Simulation summary

| compound | symmetry | case | theory | strain energy [meV/atom] | uniaxial stress (tension positive) [GPa] |
|---|---|---|---|---|---|
| Ti2RuFeO6 | R3, rhombohedral | -2.25% uniaxial strain along [11-20] | PET-MAD-S 1.6 (machine-learned potential) | 2.146 | -3.260 |